* bare Ta(110), ordered monolayer of the carboxylic acid C7H5F9O2 (R-COOH → RCOO* + ½ H2, R = 1H,1H,2H,2H-perfluorohexyl), 2.61 molecules per nm², 1 per cell: rev-vdW-DF2 (remark: this kind of calculation missed its lab check; such tilts were far too large; a carboxylate has bent over, and binds through its carbon too) tilt of the tails from the surface normal 59 degrees
* clean Au(111), ordered monolayer of the alkyne C12H5F17 (R-C≡CH → RCC* + ½ H2, R = 1H,1H,2H,2H-perfluorodecyl), areal density 2.29 nm⁻², 1-molecule supercell: rev-vdW-DF2 (remark: this kind of calculation missed its lab check; such tilts were far too large; without the herringbone reconstruction) tilt of the tails from the surface normal 58 degrees